[r²SCAN+rVV10] vacancy-compensated Ba-doped Pca2₁ Hf0.5Zr0.5O2, Ba on 3.12% of cation sites and vacancies on 1.56% of O sites, epitaxially strained to the (111) plane of the polar phase at +2% biaxial strain, in its own lowest-energy orientation, single Zr16Hf15BaO63 SQS: effective coordination number of Ba = 7.0, mean bond length around Ba = 2.611 Å, effective coordination number of Hf = 6.6, mean bond length around Hf = 2.138 Å, effective coordination number of Zr = 6.5, mean bond length around Zr = 2.150 Å